Simulation summary

Task: estimate the HSE06@PBE result for a freestanding sheet of ordered WS1.5Se0.5 (Cm) (1L) (remark: doubtful).
Answer: ionization energy 5.48 eV

Task: estimate the PW91 result for Ti2PbCaO5S (Amm2) (remark: doubtful).
Answer: CBM effective mass 0.98 m_0

Task: estimate the r²SCAN+rVV10 result for Al3Ir (R-3m) (remark: doubtful).
Answer: mean carrier speed at the Fermi energy 6.726 10⁵ m/s

Q: What does PBE+D3(BJ) give for Zn3O2S (Imm2)?
A: The computed Eg (direct) is 0.519 eV.

Q: What does DFT-PBE give for V(N)[0] (next to 6 Ti) in Ti2HfN3 (P-3m1) (24 atoms per supercell, pure elements as reference) (remark: doubtful: it includes the strain energy of another functional's geometry)?
A: The defect formation enthalpy ΔHf is 2.63 eV.

Q: What does DFT-PBE give for a freestanding sheet of Sc3BiSe2S4?
A: The mean NN distance is 2.596 angstrom, the thickness t measured between outermost atomic centres is 6.261 angstrom, the length of lattice vector a is 3.865 angstrom, the unit-cell parameter b is 6.750 angstrom and the average bond length from S to its 3 closest atoms is 2.554 angstrom.

Q: What does hybrid DFT (HSE06) give for V(N)[0] (site 8 of 8) in ordered Ga0.125Al0.875N (Cm) (32 atoms/cell) (remark: doubtful)?
A: The net spin magnetisation per cell is 0.500 μB and the maximum site-projected spin moment is 0.051 μB.

Task: estimate the r²SCAN+rVV10 result for Sb2Se3 (Pnma).
Answer: computed Eg (direct) 0.994 eV
As measured, it has a smallest direct gap of 1.17 eV (orthorhombic, 298 K).